DFT results

bare Mo(110), reaction C5H5* + H* → CpH (ligand's removal by adsorbed hydrogen; following CpH → C5H5* + H*), 1.12 nm² cell
functional: r2SCAN+rVV10
Bader charge of the reacting H atom at the transition state: -0.18 e

amorphous In-Ga-Zn-O (In:Ga:Zn = 3:2:1), O atom (neighbours Ga at 1.82 Å (which has 4 O), In at 2.04 Å (4 O), In at 2.18 Å (5 O); 2.54 Å from the defect) at an O vacancy holding one H (charge +1; as H on metal; the missing O was bonded to 3 In and 1 Ga; nearest metals In at 1.9 Å, In at 2.2 Å, In at 2.6 Å, Ga at 2.7 Å and In at 3.8 Å)
functional: LAK ΔSCF on r2SCAN geometries
remark: not checked against measurements; a learned potential made the glass; without the cell's charged background, about 0.2 eV higher per unit of positive charge
O 1s XPS binding energy shift vs. the mean over O atoms in the defect-free film: 0.54 eV

gas-phase reaction SiMe3(OMe) → SiHMe3 + HCHO
functional: transition-state theory on CCSD(T)//PBE0-D3(BJ)
remark: not checked against measurements
log10(k∞/s⁻¹) at 200 °C: -22.9
log10(k∞/s⁻¹) at 300 °C: -16.7
log10(k∞/s⁻¹) at 400 °C: -12.3

low-cristobalite SiO2 (101) facet terminated by single silanols at 4.9/nm², C atom (in a molecule with no bond to the surface; bonded to 3 H and C; one of 2 alike) of intact adsorbed Hf(MeCp)2Me(OMe), at a coverage of 0.61/nm²
functional: r2SCAN ΔSCF on r2SCAN+rVV10 geometries
remark: not checked against measurements
core-level C 1s binding-energy shift (relative to C bonded to 3 H and C in gaseous Hf(MeCp)2Me(OMe)): -0.23 eV
initial-state part of the C 1s shift (relative to C bonded to 3 H and C in gaseous Hf(MeCp)2Me(OMe)): 0.46 eV
final-state (screening) part of the C 1s shift (relative to C bonded to 3 H and C in gaseous Hf(MeCp)2Me(OMe)): -0.69 eV

α-aluminum oxide [R-3c], Rh_Al, N↑ − N↓ equivalent to 1 μB at q = +1 and 0 μB at q = 0
functional: r2SCAN
remark: from an extrapolated curve; such barriers missed their lab check, and real ones can be far lower
hole capture barrier E_b (classical, CCD, initial charge state q = 0): 0.02 eV

K atom inserted into amorphous Ta2O5, +1 charge state, average over supercells
functional: r2SCAN+rVV10 on r2SCAN geometries
remark: not checked against measurements; a learned potential made the glass; a lower path may be missing
migration barrier over 10 Å from the lowest-energy site: 2.75 eV

wurtzite-type Al0.67Sc0.33N with gallium substituted on 8.33% of the cation sites, σ = 0, Al28Sc16Ga4N48 SQS (one configuration), lowest path found for P reversal of 48 f.u., no constraint on the path
functional: r2SCAN
remark: not checked against measurements
ferroelectric switching barrier: 63.5 meV per formula unit

clean tungsten (110) surface, reaction MoCl5 → MoCl5* (between the inhibitors) at a full inhibitor layer of ethanol (bound by EtOH → C2H5O* + ½ H2; 6.7 per nm²), cell footprint 1.48 nm²
functional: r2SCAN+rVV10
remark: not checked against measurements; the adsorbed precursor is ionized, so this holds only at about one per cell; the inhibitors move aside, over an unknown barrier; the top may be a constrained point on the way into the layer
activation barrier from the adsorbed state: 1.75 eV

glassy GeS2, one Ar atom, at the migration bottleneck of one glass model, inside a ring with 9 Ge and 9 S members, centred 2.43 Å from the nearest atom before gas insertion, tightest contact 3.12 Å from guest Ar to host S
functional: r2SCAN+rVV10
remark: not checked against measurements; a learned potential made the glass; the top is approximate, as no saddle converged
overall permeation barrier along the optimal minimum-energy path (MEP) through the glass, referenced to the isolated gas species: 0.33 eV
migration energy E_m (deepest site to the peak of the lowest-barrier path across the glass): 0.58 eV
change in the permeation barrier due to zero-point motion: 0.01 eV

clean copper (111) surface, tetrakis(tert-butoxo)hafnium adsorbed on a full inhibitor layer of 3-hexyne (bound by hexyne → C6H9* + ½ H2; 2.7 per nm²), less one molecule per cell,, A = 1.48 nm², P = 10 Pa
functional: transition-state theory on r2SCAN+rVV10
remark: not checked against measurements; with estimated vibrations
log10 of the equilibrium site occupancy (fraction of sites) by the intact molecule at 250 °C, neglecting reactions: -7.8

Ta2N (ditantalum nitride) [P-31m], O_i, O2 partial pressure of 1 bar, provided no compound precipitates
functional: r2SCAN
remark: not checked against measurements; beyond the dilute limit, so only a formal value
log₁₀ c_eq (dissolved O atoms per host atom, T = 100 °C): 18.6
log₁₀ c_eq (dissolved O atoms per host atom, T = 400 °C): 8.1
log₁₀ c_eq (dissolved O atoms per host atom, T = 800 °C): 3.2

the reaction RhCl(PF3)2* → RhCl(PF3)* + PF3* on Rh(111) precovered with 6.4 CH3 per nm², 1.57 nm² cell
functional: harmonic transition-state theory on RPBE//rev-vdW-DF2
remark: the barrier may be too high, as the path starts above the reactants' lowest state; may be too fast, as any rise to the separated fragments isn't counted
log10 of the forward rate coefficient in s⁻¹ at 200 °C: 2.4
log10 of the forward rate coefficient in s⁻¹ at 300 °C: 4.2
log10 of the forward rate coefficient in s⁻¹ at 400 °C: 5.5
log10 γ (reaction probability per gas-phase collision with the surface, no blocking by the layer, 300 °C): -10.4

amorphous InZnO_x (In/Zn = 2/1), O atom (bonded to 2 In and 1 Zn; 2.86 Å from the defect) at an O vacancy holding one H (charge +1; as H on metal; the missing O was bonded to 3 In and 1 Zn; nearest metals Zn at 1.8 Å, In at 2.1 Å, In at 2.3 Å, In at 2.6 Å and In at 3.4 Å)
functional: LAK on r2SCAN geometries
remark: such values missed their lab check; a learned potential made the glass
¹⁷O NMR quadrupolar coupling parameter C_Q: 4.92 MHz

isolated neutral Tl–Bi atom pair, lowest electronic state obtained, classical binary collision, repulsive part of the potential only, bismuth on thallium at rest, incident energy in the lab frame
functional: scalar-relativistic r2SCAN
remark: not checked against measurements
nuclear stopping cross section per target atom at a projectile energy of 202 eV: 641 eV Å²
nuclear stopping cross section per target atom at a projectile energy of 607 eV: 1300 eV Å²
nuclear stopping cross section per target atom at a projectile energy of 2023 eV: 2580 eV Å²
nuclear stopping cross section per target atom at a projectile energy of 6068 eV: 4430 eV Å²

InP [P63mc], inversion domain boundary of the type IDB* on (11-20), repeated every 30 Å
functional: HSE06 on r2SCAN geometries
remark: not checked against measurements; a shift away from the gap comes only from the repetition
calculated band gap reduction: -0.033 eV
ΔE_VBM (E_VBM minus that of the perfect crystal): -0.007 eV
ΔE_c relative to the perfect crystal (positive = higher in energy): 0.026 eV

RhSi (rhodium silicide) [Pnma], (1 1 1) face, outer planes as cut: Rh/Si2/Rh/Si at depths of 0.0/0.1/0.3/0.4 Å, axes: 5.6 × 3.1 × 6.4 Å
functional: optB88-vdW//rev-vdW-DF2
remark: not checked against measurements
work function φ: 5.0 eV

gaseous aluminium trichloride dimer (Al2Cl6), Cl atom (bonded to Al; one of 4 alike), free gas-phase molecule
functional: HSE06 ΔSCF on r2SCAN+rVV10 geometries
remark: its lab check passed, but lacked some of these elements
Cl 2p3/2 photoelectron peak position on a vacuum-referenced binding-energy scale calibrated with one experimental line: 206.15 eV
chemical shift ΔE_b of the chlorine 2p3/2 binding energy relative to chlorine bonded to hydrogen in HCl vapour: -1.24 eV

non-crystalline InGaZnO4, O atom (bonded to 1 In and 2 Ga; 2.83 Å from the defect) at an O vacancy holding two H (charge +2; as one H on metal and a hydroxyl; the missing O was bonded to 2 Ga and 1 Zn; nearest metals Ga at 1.8 Å, Ga at 1.9 Å, Zn at 2.5 Å, Zn at 3.9 Å and Ga at 3.9 Å)
functional: HSE06 on r2SCAN geometries
remark: such values missed their lab check; a learned potential made the glass
¹⁷O NMR quadrupolar coupling parameter C_Q: 6.67 MHz

Si vacancy with added H near the interface of HfO2/SiO2 on Si0.75Ge0.25(001) strained to Si, 3.1 Å deep in Si0.75Ge0.25, from interface 1 at its top (001) face bordering SiO2
functional: HISS
remark: one site in one model; a metastable level in HSE06; the same calculation in HSE06 missed its lab check
0/-1 CTL relative to the Si0.75Ge0.25 VBM: 0.80 eV

gaseous HfF4(thf), thf: tetrahydrofuran
functional: PBE0-D3(BJ)
dipole moment: 6.73 D
HOMO energy, E_HOMO: -8.88 eV
calculated ΔE_HOMO-LUMO: 8.35 eV
E_ZPE: 334.0 kJ/mol
standard molar entropy at 298 K: 483 J/(mol K)
ω of the strongest IR band (harmonic): 621 cm⁻¹

missing oxygen atom in amorphous In-Zn oxide with an In-to-Zn atomic ratio of 1:5, model 3 (150 atoms/cell)
functional: DD-PBE0
remark: a learned potential made the glass; not checked against measurements; corrected for the glass's own relaxation; a lower path may be missing
long-range migration barrier from the lowest-energy site, charge state +2: 1.32 eV

o-hafnia [Pca2_1], C_O, charge -1, spin 1/2, on the O site with 4 Hf at a mean 2.18 Å, about C1 symmetry, nucleus: Hf with 6 O at 2.05 to 2.26 Å and 1 C at 2.13 Å, 2.13 Å from the atom with the most spin
functional: HSE06
remark: the electron may be partly the host's own; the isotropic part lacks core polarization
¹⁷⁷Hf isotropic hyperfine parameter a_iso: 6.74 MHz
¹⁷⁷Hf dipolar HFC A_dip (A∥ = A_iso + 2A_dip): 2.71 MHz

single Zr atom on freestanding single-vacancy (SV) graphene, one C atom removed
functional: rev-vdW-DF2 on r2SCAN+rVV10 geometries
remark: the same calculation in r2SCAN+rVV10 missed its lab check
maximum binding energy over all sites, relative to the free atom (positive = bound): 8.71 eV
penetration transition-state energy vs. free atom: -3.69 eV
energy at the most stable site relative to an adatom on the pristine sheet: -6.56 eV
energy change from an adatom on the pristine sheet to the transition state for crossing the sheet: -1.54 eV

bare Ru(0001), etch step HCl(g) → Cl (on 3 Ru) + H (on 3 Ru) (HCl breaking its H-Cl bond), 1.01 nm² cell
functional: rev-vdW-DF2//r2SCAN+rVV10
remark: not checked against measurements
reactant adsorption energy before reaction (negative means binding): -0.35 eV
energy of the product relative to the separated reactants: -2.24 eV